{"compound": "rhombohedral PbSi₆C₇", "space_group": "R3m", "method": "GGA-PBEsol", "lowest ω_opt(Γ) (< 0 if imaginary) [cm^-1]": 62.50}
{"compound": "monoclinic Sc₄SbTe₄", "space_group": "C2/m", "system": "[001] axis strained by -3%, remaining dimensions unchanged", "method": "GGA-PBEsol", "lowest ω_opt(Γ) (< 0 if imaginary) [cm^-1]": 62.96}
{"compound": "tetragonal RuPd₂NiGe₂", "space_group": "P-4m2", "system": "[001] axis strained by +1.5%, remaining dimensions unchanged", "method": "r²SCAN", "lowest ω_opt(Γ) (< 0 if imaginary) [cm^-1]": 69.14}
{"compound": "monoclinic TaVC", "space_group": "Cm", "method": "GGA-PBEsol", "lowest ω_opt(Γ) (< 0 if imaginary) [cm^-1]": 115.9, "EPC constant λ": 0.270, "electron mean free path at room temperature [nm]": 5.325}
{"compound": "beta-MgAgSb", "system": "(100) biaxial strain, ε = +0.75%", "method": "r²SCAN", "lowest ω_opt(Γ) (< 0 if imaginary) [cm^-1]": 36.65}
{"compound": "hexagonal BaLa", "space_group": "P-6m2", "method": "DFT-LDA", "lowest ω_opt(Γ) (< 0 if imaginary) [cm^-1]": 37.64}
{"compound": "YSc2AlN4", "space_group": "R-3m", "system": "at 6 GPa", "method": "r²SCAN", "lowest ω_opt(Γ) (< 0 if imaginary) [cm^-1]": 144.2}
{"compound": "hexagonal WPt₅", "space_group": "P-62m", "system": "+3% [1-100] uniaxial strain", "method": "EAM (force field)", "lowest ω_opt(Γ) (< 0 if imaginary) [cm^-1]": 46.16}
{"compound": "orthorhombic Ca₂RuIrGaSi", "space_group": "Pmm2", "system": "shear strain of +6.75% between the [010] and [100] directions", "method": "HSE", "lowest ω_opt(Γ) (< 0 if imaginary) [cm^-1]": 124.5}
{"compound": "Ag2Ni3Sn2", "space_group": "R-3m", "method": "MACE-MPA-0 (machine-learned potential)", "lowest ω_opt(Γ) (< 0 if imaginary) [cm^-1]": 61.11}
{"compound": "tetragonal CaSr₃S₄", "space_group": "P4/mmm", "system": "(100) biaxial strain, ε = +1.5%", "method": "r²SCAN", "lowest ω_opt(Γ) (< 0 if imaginary) [cm^-1]": 63.91, "⟨ε∞⟩": 4.312, "isotropically averaged refractive index n(λ → ∞)": 2.076}
{"compound": "trigonal RbSrTlCl₆", "space_group": "P312", "system": "same cell size and shape as CsSrTlCl₆", "method": "GGA-PBEsol", "lowest ω_opt(Γ) (< 0 if imaginary) [cm^-1]": 26.64, "⟨ε∞⟩": 2.637, "isotropically averaged refractive index n(λ → ∞)": 1.624, "birefringence n∥ − n⊥ relative to the optic axis": -0.106}
{"compound": "trigonal Sn₂PtS₄Se₂", "space_group": "P3m1", "method": "PET-OMat-S+D3(BJ) (machine-learned potential)", "lowest ω_opt(Γ) (< 0 if imaginary) [cm^-1]": 28.59}
{"compound": "rhombohedral K₂LiP", "space_group": "R3m", "method": "GGA-PBEsol", "lowest ω_opt(Γ) (< 0 if imaginary) [cm^-1]": 105.2}
{"compound": "rhombohedral VTiCN", "space_group": "R3m", "system": "under an applied pressure of 7.5 GPa", "method": "DFT-LDA", "lowest ω_opt(Γ) (< 0 if imaginary) [cm^-1]": 218.1}
{"compound": "monoclinic CaGe₂O₅", "method": "GGA-PBEsol", "lowest ω_opt(Γ) (< 0 if imaginary) [cm^-1]": 75.89, "⟨ε∞⟩": 3.886, "isotropically averaged refractive index n(λ → ∞)": 1.971}